1. orthorhombic ordered AgMg0.5Zn1.5 (space group Cmcm): DFT (LDA) (remark: doubtful: the cell and its end members may not have kept one structure) excess enthalpy over a mechanical mixture of P63/mmc AgZn2 and P63/mmc AgMg2 -13.04 meV per atom
2. CsCl-type CuY, (110)-oriented surface, 7.3 Å film: DFT (LDA) calculated band gap Eg 0.00 eV; vs experimental value: bulk CuY (B2 (CsCl type), Pm-3m): band gap = 0 eV (a metal, no gap)
3. IrCoCdSi (space group P4mm), (110) surface, 6.0 Å film: optB88-vdW calculated band gap Eg 0.00 eV
4. Si (silicon), (110)-oriented surface, 7.7 Å film, hydrogen-capped: WC EA 3.64 eV
5. orthorhombic CoFeB2 (space group Amm2), (010)-oriented surface, 5.7 Å film: DFT-PBE vacuum work function 4.69 eV
6. 3R-copper indium oxide: DFT (LDA) calculated widest band gap in the vicinity of the Fermi level 0.369 eV, calculated energy separation between the highest filled and lowest empty states 0.369 eV
7. trigonal AlIn2As2Sb (space group P3m1), (11-20)-oriented surface, 6.5 Å film: DFT-PBEsol ionization potential 5.03 eV
8. rhombohedral ScSbSeTe2 (space group R3m): DFT (LDA) (remark: doubtful: it includes the strain energy of another functional's geometry) formation enthalpy -0.79 eV atom⁻¹